Simulation summary

S/Mo(100), S coverage 1.3 atoms/nm², lowest-energy site
functional: rev-vdW-DF2
vertical position of S above the clean surface's outermost atoms: 1.33 Å
shortest d(S–Mo): 2.50 Å
net charge on sulfur (Bader partitioning): -0.92 e

single S-for-N substitution in the top atomic plane of a TiN(100) slab, relaxed S position: off-site
functional: rev-vdW-DF2
vertical position of S above the clean surface's outermost atoms: 1.10 Å
distance of S from the ideal lattice position: 1.10 Å
shortest d(S–Ti): 2.54 Å
net charge on sulfur (Bader partitioning): -1.19 e
maximum host-atom displacement Δr_max: 0.12 Å

S in place of one Ta atom 0.9 Å below the N-terminated ε-TaN(10-11) surface, S relaxes off the site
functional: rev-vdW-DF2
remark: metastable, as the impurity lies over 1 eV lower away from the site
vertical position of S above the clean surface's outermost atoms: -0.15 Å
distance of S from the ideal lattice position: 1.48 Å
shortest d(S–N): 1.78 Å
shortest d(S–Ta): 2.51 Å
net charge on sulfur (Bader partitioning): -0.19 e
maximum host-atom displacement Δr_max: 1.14 Å

interstitial S atom beneath the ScSi(010) surface with Sc termination, c < a < b setting, S coverage 1.7 nm⁻², lowest-energy site at depth ≤ 2.15 Å
functional: rev-vdW-DF2
remark: run without spin, though it may be magnetic; metastable, as a structure with a displaced host atom lies over 1 eV lower
vertical position of S above the clean surface's outermost atoms: -2.48 Å
shortest d(S–Si): 2.13 Å
shortest d(S–Sc): 2.37 Å
net charge on sulfur (Bader partitioning): -1.51 e